First-principles data

Crystal & Case & Functional & Remark & Result \\
\hline
N-doped amorphous In-Ga-O (one N_O, In:Ga = 1:1) & O site originally coordinated by two Ga (1.84, 1.86 Å) and one In (2.08 Å), Fermi level at the CBM, referenced to ½N2 and ½O2 & HISS & a learned potential made the glass; not checked against measurements, and a related check on crystals missed; a single hole may be bound too weakly; one site in one model & formation energy (charge 0) 4.70 eV \\
a-InGaZnO (In:Ga:Zn = 1:4:1) with one O atom replaced by F & O site with O–Ga bonds of 1.83, 1.87 and 1.97 Å before defect formation, εF at the CBM, μ = ½E(F2) and ½E(O2) & DD-PBE0 & a learned potential made the glass; not checked against measurements; one site in one model & formation energy (charge +1) 0.41 eV \\